Simulation summary

According to r2SCAN on HSE06 geometries, F_i–C_Si in silicon (charge 0, spin 1/2, about Cs symmetry, nucleus: Si with 1 F at 1.83 Å, 1 C at 1.95 Å and 2 Si at 2.38 to 2.39 Å, with the most spin) (remark: this charge is never the stable one; probably depends on the cell's size) has a spin-up minus spin-down electron count in the atom's Voronoi cell of 0.187 electrons.